Formula & Space group & Case & Theory & Remark & Result \\
\hline
ZrMoAl & Cmcm, orthorhombic & - & r²SCAN & - & atomic volume 18 Å³ per atom \\
CaCu3S3 & R-3 & (11-26) surface & r²SCAN & - & WF 5.1 eV \\
MgSn2Sb2 & Cmc21 & - & r2SCAN+rVV10, with independent particles & - & film extinction coefficient at 193 nm 2.05; index of refraction of the film at 193 nm 0.54 \\
(110) B2 CoGa surface & Pm3̄m, cubic & - & r²SCAN & - & WF 4.8 eV \\
Sc₃HfO & P4/mmm, tetragonal & - & r2SCAN+rVV10 & - & atomic volume 18 Å³ per atom \\
(331) Cs₂AgSbCl₆ double perovskite surface & - & - & r2SCAN+rVV10 & perhaps lowered by a distortion & surface energy σ 0.3 J m⁻² \\
(001) ScNbGe surface & P4/nmm, tetragonal & - & r²SCAN & - & WF 2.6 eV \\
Sc₂CO & R3̄m, rhombohedral & - & r²SCAN & - & elastic shear modulus 128 GPa; E-modulus 308 GPa \\
Lu5SbTe5 & C2/m & - & r²SCAN & - & elastic shear modulus 35 GPa; E-modulus 87 GPa \\
K3V3O8 & P-3m1 & element: V & PBEsol+U+V (U and V by linear response) & - & maximum local magnetic moment (PBEsol+U+V) 1.54 μB \\
perovskite GdScO₃ & - & - & hybrid HSE06, Reuss's bound at 300 K & - & Reuss bulk modulus BR at 300 K (HSE06) 167.5 GPa \\
MoGaGe & Fdd2, orthorhombic & - & r²SCAN & - & elastic shear modulus 104 GPa; E-modulus 259 GPa \\
Ca₂Cu(PO₄)₂ & C2/m, monoclinic & - & r2SCAN+U+rVV10 & - & largest local moment 0.72 μB; Js 0.00 T; energy gain of the FM state over the most stable alternative spin configuration -12 meV per magnetic atom \\
(101) olivine-type LiScGeO₄ surface & - & - & r²SCAN & - & surface energy σ 1.1 J m⁻² \\
CuCd₂GaTe₄ & I4̄2m, tetragonal & - & r²SCAN & - & lattice thermal conductivity along the most conductive direction at 300 K (BTE, r2SCAN) 4.48 W m-1 K-1 \\
Mg₃Ga₂Se₆ & C2, monoclinic & temperature: 300 & Boltzmann equation in r2SCAN & - & r2SCAN direction-averaged lattice thermal conductivity κL at 300 K 6.54 W m-1 K-1; minimum principal component of κph(300 K) from the BTE at the r²SCAN level 5.64 W m-1 K-1; r2SCAN Boltzmann-transport lattice thermal conductivity anisotropy (highest/lowest direction) at 300 K 1.35; mean relative phonon linewidth at 300 K (r2SCAN) 0.8 %; wave-like tunneling fraction of the lattice thermal conductivity at 300 K from the Boltzmann transport equation with r2SCAN 1.32 % \\